{"compound": "Nb5Te2S2", "space_group": "C2/m", "method": "optB88-vdW", "theoretical VBM–CBM gap [eV]": 0.00}
{"compound": "ilmenite lithium niobate", "method": "hybrid DFT (HSE06)", "theoretical VBM–CBM gap [eV]": 5.46, "experiment": "LiNbO3 (R3c): band gap 4.0 eV (approximate)"}